1. C$_2$H$_6$ on fully dehydroxylated α-quartz SiO$_2$(0001), closed by siloxane bridges, molecularly adsorbed at 0.70 per nm²: r²SCAN+rVV10 minimum nonbonded H(ads)···O(surf) distance 2.65 angstrom, largest Δr(C–H) upon adsorption 0.001 angstrom, largest change in d(C–C) from the free to the adsorbed molecule 0.001 angstrom
2. zincblende GaAs [F$\bar{4}$3m], Zr dopant on a Ga site (Zr$_\text{Ga}$), 1E20 defects/cc, defect charge +1, free-carrier scattering off: PBEsol (partly with r²SCAN force constants) + T-matrix and Boltzmann transport (remark: the same calculation in r2SCAN missed its lab check on dopants that give free carriers; from a small supercell, whose images affect the defect strongly) average defect scattering rate of 0.5 THz phonons from mass contrast alone 0.0013 ns⁻¹, average defect scattering rate of 1 THz phonons from mass contrast alone 0.030 ns⁻¹, average defect scattering rate of 1.5 THz phonons from mass contrast alone 0.36 ns⁻¹, average defect scattering rate of 2 THz phonons from mass contrast alone 3.1 ns⁻¹, average defect scattering rate of 3 THz phonons from mass contrast alone 3.0 ns⁻¹, average defect scattering rate of 4 THz phonons from mass contrast alone 0.69 ns⁻¹
3. Si(100) 2×1 with both atoms of every dimer bearing one H, etch step F2(g) → F (on a further Si and a further Si) + F (on a further Si), with the surface's Si-Si parted (the first reaction of F2 near the Si-Ge back bond of (*Ge)2(*SiH)SiH; Ge in place of two of the site's Si neighbours), periodic surface cell, 1.18 nm² in area: r²SCAN+rVV10 (remark: this method missed its lab check on barriers; another bond may react more easily; no saddle was found) reaction barrier with respect to the path's starting point 0.00 eV
4. Cl substituting for Al at the coincidence interface of Al3Sc(111) with Si-terminated 3C-SiC(111), one solute per 1.16 nm² of interface, lattice-matched at 4:13 surface cells with a 13.9° twist, mismatch strain of 4.1% and 4.1% taken up by SiC: DFT-PBEsol (remark: not checked against measurements; an idealized interface, with no sites tried inside the SiC) energy change on moving the solute from a substitutional site in bulk Al$_3$Sc to the most stable segregation site -1.34 eV
5. ionizing collision of an electron with a free InCl$_2$(AsH$_3$) molecule producing InCl(AsH$_3$) + Cl⁺ + 2e: PBE0-D3(BJ)//ωB97X-D3(BJ) (remark: not checked against measurements) thermochemical threshold at 0 K 15.10 eV
6. Te-substituted Si$_3$Ge (P-4m2, 6.25% of Ge atoms replaced, dopant density 7.5×10²⁰ cm⁻³), ordered alloy supercell, periodic charge-neutral doping, pristine r2SCAN lattice constants, SOC not included: DFT-r2SCAN (remark: not checked against measurements) energy of the conduction valley at 0.33 of the way from Γ to Z relative to the band edge (undoped host) 0.189 eV, change on doping in the energy of the conduction valley at 0.33 of the way from Γ to Z relative to the band edge 0.128 eV
7. short-circuited TiN(001)/PbTiO$_3$(001)/TiN(001) heterostructure with PbTiO$_3$ in the tetragonal P4mm phase, 16 cation planes thick, ending in TiO2 below and PbO above, rock-salt TiN strained to fit the film, abrupt single-domain model, at the top electrode: RPBE on r²SCAN+rVV10 geometries (remark: the same calculation in r2SCAN+rVV10 missed its lab check; the electrode is strained by up to 8.1%; sensitive to the k-mesh; carriers spilled into the film in r2SCAN+rVV10, so barriers and fields reflect a pinned band edge, not the interface; includes any change in the interface's bonding) electron barrier change ΔΦ$_n$ upon polarization switching (away from the electrode minus toward it) 0.12 eV
8. gaseous imidazole: r²SCAN-D4//ωB97X-D3(BJ) (remark: this method's mean absolute error is over its lab check's limit) VIE 8.90 eV
9. gaseous Zr(MeCp)Me(OMe)⁺, cation of: methoxo(methyl)(methylcyclopentadienyl)zirconium: ωB97M-V//ωB97X-D3(BJ) lowest-energy spin multiplicity 1
10. non-crystalline In–Ga–Zn oxide with [In]:[Ga]:[Zn] = 5:1:6, O atom (bonded to 4 In; 3.24 Å from the defect) at an O vacancy (charge 0; the missing O was bonded to 1 In, 1 Ga and 1 Zn; nearest metals Ga at 1.5 Å, Zn at 1.7 Å, In at 2.4 Å, Zn at 3.2 Å and In at 3.7 Å): LAK on r²SCAN geometries (remark: such values missed their lab check; a learned potential made the glass) ¹⁷O quadrupole coupling constant (C_Q) 3.32 MHz
11. tetragonal (P42/nmc) Hf$_{0.5}$Zr$_{0.5}$O$_2$ doped with 3.12 at.% Te (cation basis), fully relaxed Zr$_{16}$Hf$_{15}$TeO$_{64}$ supercell, one special quasi-random structure: DFT-PBEsol (remark: the same calculation in r2SCAN+rVV10 missed its lab check) energy above the polar orthorhombic phase (Pca2_1) 56.5 meV per formula unit
12. sinoite (Si$_2$N$_2$O), C–C complex (C$_\text{N}$–C$_\text{N}$), charge +1, spin 1/2, about C1 symmetry, nucleus: N with 3 Si at 1.70 to 1.73 Å, 2.91 Å from the atom with the most spin: DFT-HSE06 (remark: this charge is never the stable one) local p-channel spin population (PAW-sphere projection) 0.014 electrons
13. AlRu [Pm$\bar{3}$m], Mn dopant on a Ru site (Mn$_\text{Ru}$), chemical-potential range limited by precipitation of the pure elements or by vacancies forming spontaneously, without other compounds as competing phases: PBEsol on r²SCAN geometries (remark: not checked against measurements) solution energy of Mn under Ru-rich conditions, relative to bulk Mn 0.50 eV, solution energy of Mn under Al-rich conditions, relative to bulk Mn -0.75 eV
14. the gas-phase ligand exchange InF3 + Al(CH3)3 → In(CH3)F2 + Al(CH3)2F: collision theory for hard spheres 5 Å across (remark: not checked against measurements; no saddle was found, and the real rate may be far lower; the pair may be trapped as a complex) upper-bound log₁₀[k$_∞$(100 °C)/(cm³ molec⁻¹ s⁻¹)] -9.5, upper-bound log₁₀[k$_∞$(200 °C)/(cm³ molec⁻¹ s⁻¹)] -9.5, upper-bound log₁₀[k$_∞$(300 °C)/(cm³ molec⁻¹ s⁻¹)] -9.4, upper-bound log₁₀[k$_∞$(400 °C)/(cm³ molec⁻¹ s⁻¹)] -9.4
15. polar Pca2₁ phase of Hf$_{0.5}$Zr$_{0.5}$O$_2$ with 6.25 cat.% Er and compensating vacancies on 1.56% of O sites, film orientation (111), biaxial strain 0%, alloy model: one Hf$_{15}$Zr$_{15}$Er$_2$O$_{63}$ SQS, domain state: single, tensor axes: 1 = long axis, 3 = P direction from the fluorite reference: r²SCAN+rVV10 (remark: not checked against measurements) elastic modulus C44 86 GPa, elastic modulus C55 82 GPa, elastic modulus C66 119 GPa
16. wurtzite GaN with 16.7% Sc on the cation sublattice, (0001) monodomain film, in-plane biaxial strain 0%, a single quasi-random Ga$_{40}$Sc$_8$N$_{48}$ configuration: DFT-r2SCAN (remark: the same calculation in r2SCAN+rVV10 missed its lab check) effective d$_{33}$ of a film clamped by its substrate, along the film normal 3.67 pm/V